First-principles data

Task: estimate the r2SCAN result for Zr2Pt2GaP [I-42d, tetragonal].
Answer: directionally averaged hole effective mass (harmonic mean) 0.556 m0

Q: What does MGGAC give for Sr4HfPbO8 [P2/m, monoclinic]?
A: The directionally averaged hole effective mass (harmonic mean) is 2.638 m0.

Q: What does LDA give for Hf2SnS2Se4 [P3m1, trigonal] (remark: doubtful: the gap is so narrow that the bands may be inverted)?
A: The directionally averaged hole effective mass (harmonic mean) is 0.250 m0.

Q: What does TASK give for SrCaAuSb [F-43m, cubic]?
A: The directionally averaged hole effective mass (harmonic mean) is 0.149 m0.

Task: estimate the r²SCAN+D3(BJ)-ATM result for Na2YBiTeSe3 [Pm, monoclinic].
Answer: directionally averaged hole effective mass (harmonic mean) 0.766 m0 and ΔE_mix vs. P2/m Na2YBiSe4 and P2/m Na2YBiTe4 7.059 meV/atom

Task: estimate the TM result for NaSrSb [F-43m, cubic] (remark: doubtful).
Answer: directionally averaged hole effective mass (harmonic mean) 3.212 m0

Q: What does r2SCAN give for ordered Ge0.3Si0.7 [Imm2, orthorhombic]?
A: The directionally averaged hole effective mass (harmonic mean) is 0.191 m0.

Q: What does r²SCAN+D3(BJ) give for VNIBr3 [P-1, triclinic] (remark: doubtful: it relaxed to a cell whose proportions differ from the given one's by over 8%)?
A: The directionally averaged hole effective mass (harmonic mean) is 1.464 m0, the G_Hill is 6.47 GPa, the Hill-averaged Young's modulus is 16.75 GPa and the Poisson's ratio (Voigt–Reuss–Hill average) is 0.294.